| crystal | space group | system | functional | ionization potential [eV] |
|---|---|---|---|---|
| monoclinic cobaltous hydroxide (Co(OH)2) | C2/m | (110)-oriented surface, OH-terminated, with Co beneath, from the bulk band edges | r2SCAN+U+rVV10 | 4.5 |